HISS predicts that a vacancy of O next to a vacancy of O in monoclinic HfO2 in P21/c (on the O site with 4 Hf neighbours at a mean 2.20 Å and the O site with 4 Hf neighbours at a mean 2.20 Å, net spin 1 μB at charge -1 and 0 μB at charge -2) (remark: the spin is unsure; such values missed their lab check) has an E_rel (q = -1, from the q = -2 geometry) of 0.68 eV, a S (q = -1, from the q = -2 geometry) of 17, a ħω_eff, charge state q = -1, along the -1/-2 configuration coordinate of 28 meV, an E_rel (q = -2, from the q = -1 geometry) of 0.64 eV, a S (q = -2, from the q = -1 geometry) of 16 and a ħω_eff, charge state q = -2, along the -1/-2 configuration coordinate of 28 meV.
DFT-r2SCAN gives Te on Si's site next to interstitial O in diamond cubic Si in Fd-3m (net spin 1 μB at charge +1 and 0 μB at charge 0) (remark: depends on the cell's size; such values missed their lab check) an E_rel (q = +1, from the q = 0 geometry) of 0.01 eV, a S (q = +1, from the q = 0 geometry) of 0.46, a ħω_eff, charge state q = +1, along the +1/0 configuration coordinate of 22 meV, an E_rel (q = 0, from the q = +1 geometry) of 0.01 eV, a S (q = 0, from the q = +1 geometry) of 0.44 and a ħω_eff, charge state q = 0, along the +1/0 configuration coordinate of 21 meV.
DFT-r2SCAN gives Se_O in baddeleyite (zirconia) (O sublattice position coordinated by 3 Zr atoms, mean separation 2.09 Å, total spin magnetization 1 μB (charge state +3), 0 μB (charge state +2)) (remark: it has rearranged away from the named sites; one charge is never the lowest (negative U); such values missed their lab check) an E_rel (q = +3, from the q = +2 geometry) of 0.82 eV, a S (q = +3, from the q = +2 geometry) of 19, a ħω_eff, charge state q = +3, along the +3/+2 configuration coordinate of 34 meV, an E_rel (q = +2, from the q = +3 geometry) of 0.92 eV, a S (q = +2, from the q = +3 geometry) of 22 and a ħω_eff, charge state q = +2, along the +3/+2 configuration coordinate of 35 meV.
HISS predicts that the S_C-Nᵢ associate in 4H-silicon carbide in P6₃mc (h configuration on the C sublattice, M(q = +1) = 0 μ_B, M(q = 0) = 1 μ_B, with the q = 0 state metastable) (remark: one charge is never the lowest (negative U); from an extrapolated curve; such values missed their lab check) has an E_rel (q = 0, from the q = +1 geometry) of 0.54 eV and a S (q = 0, from the q = +1 geometry) of 10.
DFT-r2SCAN predicts that Zr on Si's site next to Zr on Si's site in α-quartz SiO2 in P3221 (net spin 1 μB at charge +1 and 0 μB at charge 0) (remark: it has rearranged away from the named sites; the pair isn't bound at some charges; from an extrapolated curve; such values missed their lab check) has an E_rel (q = +1, from the q = 0 geometry) of 1.50 eV and a S (q = +1, from the q = 0 geometry) of 65.
DFT-HSE06 gives interstitial Ag in alpha-Al2O3 in R-3c (net spin 0 μB at charge +1 and 1 μB at charge 0) (remark: the same atoms are lower as another defect; one charge is never the lowest (negative U); from an extrapolated curve; such values missed their lab check) an E_rel (q = 0, from the q = +1 geometry) of 1.83 eV and a S (q = 0, from the q = +1 geometry) of 47.
DFT-HSE06 predicts that C_O in HZO in Pc (at an O site coordinated by 2 Hf and 2 Zr (mean distance 2.19 Å), magnetic moment 1 μB in charge state -1 and 0 μB in charge state -2) (remark: one charge is never the lowest (negative U); such values missed their lab check) has an E_rel (q = -1, from the q = -2 geometry) of 1.01 eV, a S (q = -1, from the q = -2 geometry) of 28, a ħω_eff, charge state q = -1, along the -1/-2 configuration coordinate of 30 meV, an E_rel (q = -2, from the q = -1 geometry) of 1.05 eV, a S (q = -2, from the q = -1 geometry) of 28 and a ħω_eff, charge state q = -2, along the -1/-2 configuration coordinate of 31 meV.
DD-r²SCAN predicts that Be on Ga's site next to a vacancy of Ga in wurtzite GaN in P63mc (net spin 3 μB at charge -1 and 2 μB at charge -2, in a metastable form at charge -2) (remark: the spin is unsure; such values missed their lab check) has an E_rel (q = -1, from the q = -2 geometry) of 0.56 eV, a S (q = -1, from the q = -2 geometry) of 13, a ħω_eff, charge state q = -1, along the -1/-2 configuration coordinate of 35 meV, an E_rel (q = -2, from the q = -1 geometry) of 0.58 eV, a S (q = -2, from the q = -1 geometry) of 13 and a ħω_eff, charge state q = -2, along the -1/-2 configuration coordinate of 37 meV.